DFT results

RPBE ΔSCF on r²SCAN+rVV10 geometries run on bare Cu(111) slab, surface Cu atom (bonded to 9 Cu, and to Sn of the adsorbate; 0.2 Å below the adsorbate-free surface's top heavy atom) beside intact adsorbed Sn(OMe)4, surface concentration Γ = 1.14 nm⁻² (remark: its lab check passed, but had no case like this; partly dissociated, with a bond stretched by over 18%) finished: Cu 2p3/2 binding energy (referenced to the Fermi level, calibrated to one measured line) = 933.07 eV, copper 2p3/2 core-electron binding energy shift (ΔCEBE) from the same level in the substrate = 0.26 eV